DFT-r2SCAN gives an O atom (bonded to 4 In; 2.87 Å from the defect) at interstitial H (charge +1; as a hydroxyl; nearest metals In at 2.6 Å, In at 2.6 Å, In at 2.8 Å, In at 2.8 Å and In at 3.5 Å) in amorphous In2O3 (remark: not checked against measurements; a learned potential made the glass; without the cell's charged background, about 0.2 eV higher per unit of positive charge; with the core hole its sign may differ) an O 1s BE shift (initial state only) vs. mean O BE of the defect-free film of 0.00 eV and an initial-state O 1s core-level binding energy shift relative to the same atom in the defect-free structure of 0.03 eV.
scalar-relativistic CCSD(T) predicts that an isolated pair of neutral Sb and Re atoms (lowest electronic state found, head-on collision, by centre-of-mass energy) (remark: not checked against measurements; lacks spin-orbit coupling, which matters here) has a distance of closest approach at 1 eV of 2.018 Å, a distance of closest approach at 3 eV of 1.927 Å, a distance of closest approach at 10 eV of 1.760 Å, a distance of closest approach at 30 eV of 1.545 Å and a distance of closest approach at 100 eV of 1.255 Å.
ωB97M-V/C-PCM//B3LYP-D4 with no outer waters predicts that the conversion of aqueous [Cu(H₂O)₆]²⁺ to [Cu(HO₂)(H₂O)₄]⁺ with uptake of one HO₂⁻ and loss of 2 H₂O (ligand, in any protonation state: peroxide) (remark: the same calculation in ωB97M-V/SMD missed its lab check) has a log K for binding at 25 °C of 22.4.
DFT-HSE06 predicts that O interstitial in amorphous In-Zn-O (In:Zn = 1:3) (site whose q = 0 optimized structure is a peroxide, cation distances 1.95 Å (Zn) and 2.21 Å (In) for one O, 1.95 and 2.06 Å (both Zn) for the other) (remark: a learned potential made the glass; not checked against measurements, and a related check on crystals missed; a single hole may be bound too weakly; one site in one model; includes a lasting rearrangement of the glass) has an effective electron–electron correlation energy U of -1.60 eV.
HSE06 on r2SCAN geometries predicts that a Zn atom (bonded to 4 O at 1.87 to 2.05 Å) in amorphous ternary oxide containing indium and zinc in a mole ratio of 1 to 1 (melt-quench model no. 1, without defects) (remark: such values missed their lab check; a learned potential made the glass) has a C_Q(⁶⁷Zn) of -21.9 MHz.
RPBE//r2SCAN+rVV10 gives the etch step (*CH2)2(*O)SiF + HF(g) → (*CH2)2SiF2 + *OH (HF breaking the Si-O back bond; CH2 in place of two of the site's O neighbours) on α-cristobalite SiO₂(101) at a single-silanol coverage of 4.9 groups/nm² (simulation box with 1.63 nm² in-plane area) (remark: not checked against measurements) an adsorption energy E_ads before reaction (negative = exothermic) of -0.36 eV and a reaction energy ΔE_r (product relative to isolated reactants) of 0.20 eV.
DFT-HSE06 predicts that La on W's site in 2H-WS2 (P63/mmc) (remark: the carriers may be the host's own; not converged with the cell's size; not checked against measurements) has a ZPL energy for electron capture by the 0 charge state of 1.26 eV, a structural relaxation energy after a defect of charge 0 captures an electron of 0.02 eV, an E_em (radiative e⁻ capture, initial charge 0) of 1.24 eV and a free-to-bound emission linewidth at 300 K (electron capture in charge state 0) of 0.08 eV.
r2SCAN-D4/SMD//B3LYP-D4 gives aqueous-phase Si–Cl hydrolysis of SiCl₃-Cl by H2O (3 additional explicit water molecules, pure water, associative mechanism) (remark: this method missed its lab check) a Gibbs free energy barrier at 25 °C (largest rise from the reactants or any preceding minimum) of 49.5 kJ mol⁻¹ and a log10 of the per-bond transition state theory rate in s⁻¹ at 25 °C in pure H2O of 4.1.